Simulation summary

Task: estimate the PBEsol result for ordered Sc0.25In0.25Al0.5N in I-4, No. 82 (+2.4% uniaxial strain along [001]).
Answer: static k value 10.9

Q: What does PET-MAD-S 1.6 (machine-learned potential) give for Sc2TaSbN4 in P-6m2?
A: The formation energy from the elements is -1.20 eV/atom.

Task: estimate the PET-OMat-S+D3(BJ) (machine-learned potential) result for an atomically thin sheet of BiSbSe3 (remark: without LO-TO splitting).
Answer: highest phonon wavenumber at q = 0 (without LO–TO splitting) 206 1/cm

Q: What does r2SCAN give for ordered W0.125Mo0.875N in P2/m, No. 10 (+2% uniaxial strain along [100])?
A: The electronic DOS in a window of about ±0.4 eV centered on the Fermi energy is 0.389 states/eV per atom.